Crystal	Symmetry	System	Functional	Remark	Result
ZrMoS4	Pmma	-	PBE+D3(BJ)	-	formation energy -1.13 eV per atom
HfZrO4	P-4m2	point defect N_O (10-fold site), 3.12% N	DFT (LDA)	-	net spin moment of the cell 1 μB; largest spin moment on one atom 0.409 μB
ThSiO4(110) slab	I41/amd	12.6 Å film	DFT (r2SCAN)	-	ionization potential 7.29 eV
Li4Zn4AsP3	P-43m	point defect Sn_As, 1 in 4	PBEsol+D3	-	calculated widest gap near the Fermi level 0.595 eV; calculated gap between filled and empty levels 0.000 eV
B2 AlRu	Pm-3m	-	RPBE	-	density of states within about 0.2 eV of the Fermi level 0.809 states/eV per atom; mean Fermi velocity 5.470 10⁵ m/s
FeCo5(11-20) slab	P-6m2	4.9 Å film	DFT-PBEsol	-	work function 4.49 eV
TiMo2NbS8	P3m1	-	PBE+D3(BJ)	-	density of states within about 0.4 eV of the Fermi level 0.303 states/eV per atom
In3GaTe2Se2	Cm	two-dimensional (2D) nanosheet, 2 layers	hybrid DFT (HSE06)	-	calculated band gap 1.38 eV
Al3NPSb(010) slab	Cm	7.3 Å film	DFT-PBEsol	-	ionization potential 5.02 eV
TiCrC2(11-20) slab	R-3m	7.3 Å film	DFT-PBEsol	doubtful	density of states within about 0.2 eV of the Fermi level 0.570 states/eV per atom
Be2YNbSi2	P-3m1	-	DFT (r2SCAN)	-	density of states within about 0.4 eV of the Fermi level 0.228 states/eV per atom
CaLa5(010) slab	C2/m	3.8 Å film	DFT-PBE	-	mean distance to the nearest neighbour 3.475 Å; distance between the film's outermost nuclei 2.788 Å; shortest distance between two atoms 3.256 Å